Crystal	Method	Remark	Result
tetragonal AlInP2 (112) [zincblende (110)] contacted by hexagonal TaSi2 (10-10)	r²SCAN+rVV10 with HSE06 band edges	this method failed a lab check: a barrier's change between two metals on one substrate	electron barrier 1.14 eV; hole barrier 1.05 eV
interface of LaSc0.5In0.5O3 with BaSnO3, strained to BaSnO3 (001)	a dielectric-dependent hybrid+SOC	-	hole barrier from the first layer into the second 0.514 eV; calculated first layer's gap 6.271 eV; calculated second layer's gap 3.031 eV
Sn3Pt on amorphous HfSiO4	r2SCAN meta-GGA	a learned potential made the glass	work function of the parted electrode 4.273 eV; unrelaxed work of separation 0.300 J/m²
α-Mg3Sb2 (0001) on an orthorhombic GeSe (100) substrate	r²SCAN+rVV10 with HSE06 band edges	-	valence offset (film less substrate) 1.01 eV; conduction offset (film less substrate) 0.20 eV